HfRhGe (P31m, no. 157), neutral V_{Ge} (next to 3 Hf and 6 Rh), supercell of 27 atoms
functional: HSE
density of states within about 0.4 eV of the Fermi level: 0.440 states/eV per atom

Sc2InSe (R-3m), Sn substituting for In, 1 in 7
functional: r²SCAN
density of states within about 0.4 eV of the Fermi level: 0.452 states/eV per atom

Nb2VRh (P42/mmc, no. 131), Zr_{V}, substitution level 1/8
functional: HSE
density of states within about 0.4 eV of the Fermi level: 0.566 states/eV per atom

L12 VRh3, Ta_{V}, substitution level 1/8
functional: AM05
density of states within about 0.4 eV of the Fermi level: 0.742 states/eV per atom